Computed values

Formula	Case	Functional	Remark	Strain imposed on the film's plane through the basal lattice constant (positive if tensile) [%]	Strain imposed on the film's plane through lattice constant c (positive if tensile) [%]
TiO2 in the rutile structure with Al on 2 of the Ti sites and 1 O site left vacant in 8 formula units	lowest arrangement found, (101) film strained 50% of the way to the lattice of MoO2, space group P1	DFT (LDA)	not checked against measurements; the film keeps a shear from its dopants' order	3.45	-2.89